First-principles data

Formula & Space group & System & Method & Remark & Energy relative to the P2/m order with 100% unlike pairs [meV/atom] \\
\hline
monoclinic Pd₃Pt₃Ge₈ & Pm & ordered Pm structure with 75% unlike-atom pairs & TM & doubtful: it includes the strain energy of another functional's geometry & -2.187 \\